Computed values

According to rMS-RPBEl, Cd substituting for Al (next to 3 Al, 2 Ni and 3 Pt) in PtNi3Cu2Al4 (P3m1) (1 in 16) has a density of states N(E) averaged over approximately EF ± 0.4 eV of 0.482 states/eV per atom. According to r²SCAN, Cu2Ni (#164) has a density of states N(E) averaged over approximately EF ± 0.4 eV of 0.645 states/eV per atom.